Calculated properties

An O atom (bonded to 2 In and 1 Ga; 3.57 Å from the defect) at interstitial H (charge +1; as a hydroxyl; nearest metals Zn at 2.2 Å, In at 2.4 Å, In at 2.6 Å, Ga at 2.6 Å and In at 2.9 Å) in amorphous In-Ga-Zn oxide (In:Ga:Zn = 3:1:1) was studied in LAK on r²SCAN geometries (remark: such values missed their lab check; a learned potential made the glass), where its quadrupole coupling C_Q of ¹⁷O equals 4.58 MHz. Within harmonic transition-state theory on optB88-vdW//rev-vdW-DF2, the dissociation of adsorbed Si₂H₆ into adsorbed SiH₃SiH₂ and H on the I-covered, Si-terminated NbSi₂(10-12) surface (5.2 I nm⁻²) (surface cell area 1.53 nm²) (remark: the same calculation in rev-vdW-DF2 missed its lab check on clean surfaces' barriers; the surface itself rearranges; an adsorbed state may be short-lived; the layer rearranges into a higher form than its reference, and a lower one may exist; no saddle, as the path falls straight to the products) is found to have a log10 of the forward rate constant in s⁻¹ (200 °C) of 10.0, a log10 of the forward rate constant in s⁻¹ (300 °C) of 10.1 and a log10 of the forward rate constant in s⁻¹ (400 °C) of 10.1. Within rev-vdW-DF2 on r²SCAN+rVV10 geometries, one Ne atom in amorphous-phase Al₃O₃N (at the minimum-energy site of one simulation cell, centre 2.51 Å from the closest atom of the guest-free glass, closest contact Ne···O = 2.61 Å) (remark: not checked against measurements; a learned potential made the glass) is found to have a solution energy (from the free gas, negative if bound) of 0.29 eV. The metal atom (of those within 4 Å) whose 1s level changes most at an O vacancy (charge +2) in InGaZnO₄ (amorphous, quench rate = 270 K/ps) was studied in LAK ΔSCF on r²SCAN geometries (remark: not checked against measurements; a learned potential made the glass; without the cell's charged background, about 0.2 eV higher per unit of positive charge; some sites aren't minima in HSE06; some sites include a lasting rearrangement of the glass), where its core-level In 3d binding-energy shift (relative to its element's mean in the defect-free film, mean over 14 sites where that is In) equals 0.41 eV, its core-level In 3d binding-energy shift (relative to its element's mean in the defect-free film, lowest of 14 sites where that is In) equals 0.04 eV, its core-level In 3d binding-energy shift (relative to its element's mean in the defect-free film, highest of 14 sites where that is In) equals 0.83 eV and its core-level In 3d binding-energy shift (relative to its element's mean in the defect-free film, mean over the 8 sites where it's bonded to 5 O) equals 0.31 eV. Within G0W0@ωB97X-D3(BJ)//ωB97X-D3(BJ), gaseous GaMe3(NH3) (name: amminetrimethylgallium) (remark: not checked against measurements) is found to have a binding energy of occupied level 8 (counted from the highest, with levels of like energy grouped) of 21.4 eV, a binding energy of occupied level 9 (counted from the highest, with levels of like energy grouped) of 24.2 eV and a binding energy of occupied level 10 (counted from the highest, with levels of like energy grouped) of 29.3 eV. Within LAK on r²SCAN geometries, an O atom (bonded to 1 Ga and 2 Zn; to 1 Ga and 3 Zn without the defect; 3.89 Å from the defect) at interstitial H (charge +1; as a hydroxyl; nearest metals Zn at 2.4 Å, Zn at 2.4 Å, Zn at 2.4 Å, Zn at 2.7 Å and Ga at 2.7 Å) in non-crystalline Ga-Zn oxide of metal composition Ga:Zn = 1:1 (remark: such values missed their lab check; a learned potential made the glass) is found to have a quadrupole coupling C_Q of ¹⁷O of -3.69 MHz. Within LAK on r²SCAN geometries, an O atom (bonded to 4 In; 3.49 Å from the defect) at interstitial H (charge +1; as a hydroxyl; nearest metals In at 2.6 Å, In at 2.6 Å, In at 2.8 Å, Ga at 2.8 Å and Ga at 3.0 Å) in amorphous In-Ga oxide (In:Ga = 2:1) (remark: such values missed their lab check; a learned potential made the glass; the sign means little, as η is near 1) is found to have a quadrupole coupling C_Q of ¹⁷O of -1.81 MHz. Mg on Al's site next to interstitial Cu in α-Al2O3 in R-3c (charge +1, spin 1/2, about C1 symmetry, nucleus: O with 4 Al at 1.91 to 2.11 Å and 1 Cu at 1.96 Å, 1.96 Å from the atom with the most spin) was studied in r²SCAN on HSE06 geometries (remark: in a test radical the isotropic part was over 25% off the all-electron value), where its isotropic ¹⁷O hyperfine coupling a equals -32.8 MHz and its axial ¹⁷O hyperfine coupling b (A∥ = a + 2b) equals -14.8 MHz. Within LAK on r²SCAN geometries, a Zn atom (bonded to 4 O; 3.32 Å from the defect) at an O vacancy holding one H (charge +1; as H on metal; the missing O was bonded to 3 In and 1 Zn; nearest metals Zn at 1.8 Å, In at 2.2 Å, In at 2.3 Å, In at 2.8 Å and In at 2.9 Å) in non-crystalline In-Zn oxide of metal composition In:Zn = 1:1 (remark: such values missed their lab check; a learned potential made the glass; the sign means little, as η is near 1) is found to have a quadrupole coupling C_Q of ⁶⁷Zn of -17.4 MHz. Within ωB97M-V/C-PCM//B3LYP-D4 with no outer waters and a literature proton hydration energy, the aqueous equilibrium [Hg(C3H4N2)(H2O)5]²⁺ ⇌ [Hg(C3H4N2)(OH)(H2O)]⁺ + 3 H2O + H⁺ (ligand, in any protonation state: pyrazole) (remark: the same calculation in ωB97M-V/SMD missed its lab check) is found to have a pKa at 25 °C of -3.1. The (Hᵢ–V_Si) defect complex in 4H-SiC (lowest-energy configuration for each charge state) was studied in r2SCAN (remark: not checked against measurements), where its lowest principal value of the elastic dipole (positive if it expands the crystal) (charge 0) equals 3.1 eV, its middle principal value of the elastic dipole (positive if it expands the crystal) (charge 0) equals 5.9 eV and its highest principal value of the elastic dipole (positive if it expands the crystal) (charge 0) equals 6.9 eV. Within r²SCAN+rVV10, the etch step *NH + HF(g) → F (on 1 Al) + *NH-H (HF splitting its H-F bond) on AlN(10-10), with one OH on each top Al and one H on each top N (0.93 nm² cell) (remark: not checked against measurements; the surface is metastable, as it has a lower form) is found to have an activation barrier (from the adsorbed state) of 1.81 eV, a transition-state energy (relative to the separated reactants) of 1.02 eV and a reverse barrier of 0.20 eV.